crystal  symmetry  case  functional  result
Mo2InGaO6  Pm  -  BEEF-vdW  DOS near E_F (about ±0.2 eV) 0.301 states/eV per atom; maximum spin magnetic moment on a single atom 2.110 μ_B
LaRhAs  I41md  -0.75% biaxial strain parallel to (001)  rVV10  DOS near E_F (about ±0.2 eV) 0.568 states/eV per atom